DFT results

crystal; symmetry; system; functional; remark; result
wurtzite GaN with Mg on 16.7% of the cation sites and Ta on 8.33% of the cation sites; -; stress-free, one quasi-random Ga36Mg8Ta4N48 cell; r2SCAN+rVV10; not checked against measurements; kt² 3.5 %
bare Ru(0001) surface; -; "bis(ethylcyclopentadienyl)ruthenium adsorbed on a full inhibitor layer of trimethylamine (bound by NMe3 → C3H8N* + ½ H2; 3.2 per nm²), less one molecule per cell,, A = 1.57 nm² per cell"; transition-state theory on optB88-vdW//r2SCAN+rVV10; "not checked against measurements; with estimated vibrations"; "kB T² d ln k_des/dT for molecular desorption at 250 °C 0.98 eV; log10 of the rate coefficient for molecular desorption in s⁻¹ at 150 °C 6.6; log10 of the rate coefficient for molecular desorption in s⁻¹ at 250 °C 8.8; log10 of the rate coefficient for molecular desorption in s⁻¹ at 350 °C 10.3"
GaAs; No. 216; ordered substitutional alloy with Cd occupying 1/8 of the Ga sites, charge-neutral Ga₇CdAs₈ cell with F4̄3m symmetry, under [111] uniaxial tensile stress, remaining stresses zero; r2SCAN; -; "true tensile stress σ at ε = 15% 11.7 GPa; true tensile stress σ at ε = 16.2% 11.6 GPa; true tensile stress σ at ε = 17.5% 8.80 GPa"
perovskite SrHfO₃ with 1 Hf substituting for Sr and 1 Sr vacancy per 8 formula units; -; lowest arrangement found, stress-free, space group Pmm2, pseudocubic axes a ≤ b ≤ c; PBEsol on r2SCAN+rVV10 geometries; not checked against measurements; "mean Z*aa(Sr) 2.39 e; mean Sr BEC along b 2.53 e; mean Born effective charge Z*cc of Sr 2.64 e; mean Z*aa(Hf) 5.75 e; mean Hf BEC along b 5.37 e; mean Born effective charge Z*cc of Hf 5.26 e"
low-density amorphous InGaZnO₄ (4.75 g/cm³); -; "O atom (bonded to 2 Ga and 1 Zn; 2.90 Å from the defect) at an O vacancy holding one H (charge -1; as H on metal; the missing O was bonded to 2 In, 1 Ga and 1 Zn; nearest metals Ga at 1.7 Å, Zn at 2.6 Å, In at 2.6 Å, In at 3.0 Å and Zn at 3.4 Å)"; LAK on r2SCAN geometries; "such values missed their lab check; a learned potential made the glass; it may ionize in a larger cell; metals trap two of the electrons, and in HSE06 such forms are almost never as stable as charge +1; includes a lasting rearrangement of the glass"; electric quadrupole coupling constant C_Q of the O-17 nucleus 4.99 MHz
elementary step cyclo[CH(SiCl₂)CHCHCHCH]_ads → Cp_ads + SiCl₂_ads at the silicon-terminated NbSi₂(101̄2) surface; -; -; RPBE//rev-vdW-DF2; not checked against measurements; ΔE_rxn (species adsorbed separately) -0.28 eV
the gas-phase reaction Hf(CH3)2Cp2 + Si(NH2)4 → Hf(NHSi(NH2)3)(CH3)2Cp + CpH; -; "second reactant: a molecular model of an amino group; surface modeled: silicon nitride"; PW6B95-D3(BJ)//ωB97X-D3(BJ); "not checked against measurements; another of the model's groups binds in the highest saddle, which may lie too low"; ΔH‡ (298 K, singlet path, vs. separated reactants) 91.8 kJ/mol
Al(acac)(CH₃)₂(ads) on Mo(110); -; acac: acetylacetonate; rev-vdW-DF2; some starts fell apart, so it may be short-lived; "d_max(C-O) within the adsorbate 1.43 Å; d(C–H) in the adsorbate 1.16 Å"